{"formula": "Pb7S4Se3", "sg": "R3m", "xc": "PET-OMat-S (machine-learned potential)", "shear modulus (Hill average) [GPa]": 24.59, "Young's modulus (Hill average) [GPa]": 62.91, "energy relative to the R-3m order with 29% unlike pairs [meV/atom]": -0.026, "Poisson's ratio (Hill average)": 0.279, "longitudinal speed of sound in a polycrystal [km/s]": 3.248, "transverse speed of sound in a polycrystal [km/s]": 1.798}
{"formula": "CrNiSb", "sg": "P-62m", "xc": "PET-OMat-S (machine-learned potential)", "shear modulus (Hill average) [GPa]": 29.26, "Young's modulus (Hill average) [GPa]": 78.93, "elastic constant C11 [GPa]": 130.0, "elastic constant C12 [GPa]": 61.81, "elastic constant C13 [GPa]": 70.64, "elastic constant C33 [GPa]": 117.8}
{"formula": "Ga3AlN4", "sg": "Pm", "xc": "GFN1-xTB (tight binding)", "shear modulus (Hill average) [GPa]": 51.69, "Young's modulus (Hill average) [GPa]": 131.8, "Poisson's ratio (Hill average)": 0.275, "Vickers hardness (empirical estimate) [GPa]": 7.806, "longitudinal speed of sound in a polycrystal [km/s]": 5.926, "transverse speed of sound in a polycrystal [km/s]": 3.303}
{"formula": "normal spinel Mg2TiO4", "case": "constrained to the Fe2TiO4 lattice", "xc": "PBEsol", "shear modulus (Hill average) [GPa]": 81.91, "Young's modulus (Hill average) [GPa]": 209.2, "elastic constant C11 [GPa]": 247.6, "elastic constant C12 [GPa]": 110.8, "elastic constant C44 [GPa]": 92.40}
{"formula": "perovskite RbMnF3", "sg": "Pm-3m", "experiment": "shear modulus = 34 GPa (cubic perovskite), Poisson's ratio = 0.283 (cubic perovskite, 295 K, Hill average of single-crystal elastic constants, ultrasonic pulse), longitudinal speed of sound = 5.109 km/s (perovskite (cubic), 295 K, Hill average from single-crystal constants, ultrasonic pulse), transverse speed of sound = 2.81 km/s (perovskite structure, polycrystal)", "xc": "r²SCAN", "shear modulus (Hill average) [GPa]": 33.77, "Young's modulus (Hill average) [GPa]": 87.59, "largest spin moment on one atom [μB]": 4.216, "Poisson's ratio (Hill average)": 0.297, "longitudinal speed of sound in a polycrystal [km/s]": 5.185, "transverse speed of sound in a polycrystal [km/s]": 2.788}
{"formula": "Y2PCl3", "sg": "P4/mmm", "xc": "MACE-MPA-0 (machine-learned potential)", "shear modulus (Hill average) [GPa]": 29.21, "Young's modulus (Hill average) [GPa]": 74.22, "elastic constant C11 [GPa]": 120.7, "elastic constant C12 [GPa]": 26.27, "elastic constant C13 [GPa]": 5.51, "elastic constant C33 [GPa]": 171.0}
{"formula": "Hf2NbTi3C6", "sg": "C2/m", "xc": "MACE-MPA-0 (machine-learned potential)", "shear modulus (Hill average) [GPa]": 189.7, "Young's modulus (Hill average) [GPa]": 458.4, "Poisson's ratio (Hill average)": 0.208, "longitudinal speed of sound in a polycrystal [km/s]": 7.921, "transverse speed of sound in a polycrystal [km/s]": 4.809, "elastic Debye temperature [K]": 706.5}
{"formula": "Nb3WNi4Si4", "sg": "Pm", "xc": "MACE-MPA-0 (machine-learned potential)", "shear modulus (Hill average) [GPa]": 99.97, "Young's modulus (Hill average) [GPa]": 259.8, "Poisson's ratio (Hill average)": 0.299, "longitudinal speed of sound in a polycrystal [km/s]": 6.448, "transverse speed of sound in a polycrystal [km/s]": 3.450, "elastic Debye temperature [K]": 483.7}